HSE06 on r2SCAN geometries predicts that a Ga atom (bonded to 5 O at 1.86 to 2.07 Å) in amorphous In-Ga-Zn-O (In:Ga:Zn = 1:2:1) (quenched structure 4, no defects) (remark: such values missed their lab check; a learned potential made the glass) has a quadrupole coupling C_Q of ⁷¹Ga of 9.6 MHz.